{"compound": "4H-SiC", "system": "S at the C position next to vanadium at the Si position, 4H polytype, charge +2, spin 1/2, on the quasi-cubic site of C and the quasi-cubic site of Si, about Cs symmetry, nucleus: C with 3 Si at 1.86 to 1.87 Å and 1 V at 1.95 Å, 1.95 Å from the atom with the most spin, mean of 2 alike", "method": "HSE06", "isotropic HFCC for ¹³C [MHz]": -14.0, "dipolar ¹³C hyperfine coupling constant T (A∥ = a_iso + 2T) [MHz]": 3.20, "atomic spin population (Voronoi partitioning) [electrons]": 0.005, "s-orbital spin population in the atom's PAW sphere [electrons]": -0.002, "p-orbital spin population in the atom's PAW sphere [electrons]": -0.005}
{"compound": "C", "space_group": "Fd-3m", "system": "point defect Ru_C, charge +1, spin 1/2, about D2d symmetry, nucleus: C with 4 C at 1.54 to 1.56 Å, 2.97 Å from the atom with the most spin, mean of 4 alike", "method": "DD-PBE0 on HSE06 geometries", "isotropic HFCC for ¹³C [MHz]": -1.14, "dipolar ¹³C hyperfine coupling constant T (A∥ = a_iso + 2T) [MHz]": 0.73, "atomic spin population (Voronoi partitioning) [electrons]": 0.000}